1. CaFe4O6 (Cmcm), (130) surface, ending in half a plane of CaO over O: r2SCAN+U surface energy σ 0.88 J/m²
2. LiMo₃O₄(PO₄)₃(010) surface (P-1, no. 2), outermost layer 2 O (out of 3 O), subsurface O, O (out of 3 O) and 2 P: r2SCAN+U surface energy σ 0.92 J/m²